When YSc₂AlN₄ (space group I-4m2) (+0.75% biaxial strain in the (001) plane) is calculated with GGA-PBEsol (remark: doubtful: the gap is so narrow that the bands may be inverted), the average electron effective mass is 0.21 mₑ.
We ran GGA-PBEsol on GaAl2P3 (space group C222) (-2% biaxial strain in the (010) plane) (remark: doubtful) and found that its average electron effective mass is 0.34 mₑ.
We ran GGA-PBE on Pb₃Zr₂O₇ (space group I4/mmm) and found that its average electron effective mass is 0.42 mₑ.
When AsI₃ (space group R-3) (at 4 GPa) is calculated with DFT-LDA, the average electron effective mass is 0.27 mₑ.
We ran DFT-LDA on ordered Mg₀.₅Zn₀.₅Se (space group Pmn2₁) and found that its average electron effective mass is 0.13 mₑ.
When double perovskite Na₂LiAlH₆ (-2% uniaxial strain along [110]) is calculated with GGA-PBE (remark: doubtful), the average electron effective mass is 0.55 mₑ.
We ran GGA-PBE on PbZn₄S₅ (space group I-4m2) and found that its average electron effective mass is 0.72 mₑ.
When InGaO₃ (space group R-3) (at 16 GPa) is calculated with DFT-LDA, the average electron effective mass is 0.22 mₑ.
We ran GGA-PBE on Be3HgO4 (space group Amm2) and found that its average electron effective mass is 0.40 mₑ.
We ran r²SCAN+D3(BJ) on PHF₂ (space group P2₁2₁2₁) (-2.25% biaxial strain in the (001) plane, other dimensions held) (remark: doubtful) and found that its average electron effective mass is 0.70 mₑ.
When PbWO₅ (space group Pm) is calculated with GGA-PBEsol, the average electron effective mass is 0.58 mₑ.
We ran GGA-PBEsol on ordered Mg₀.₅Zn₀.₂₅Hg₀.₂₅S₀.₂₅Te₀.₇₅ (space group Pmm2) (-0.5% biaxial strain in the (001) plane) and found that its average electron effective mass is 0.11 mₑ.
When SrCaAsI (space group Pmm2) (-0.5% biaxial strain in the (001) plane) is calculated with GGA-PBEsol, the average electron effective mass is 0.27 mₑ.
We ran optB88-vdW on CaPb₂Zr₃O₉ (space group P4mm) (on the lattice of CaPb2Ti3O9) and found that its average electron effective mass is 0.45 mₑ.
When ordered Sc₀.₅In₀.₅N (space group P-3m1) is calculated with WC, the average electron effective mass is 0.39 mₑ.
When a 2D sheet of PbSnO₂ is calculated with GGA-PBE, the average electron effective mass is 0.52 mₑ.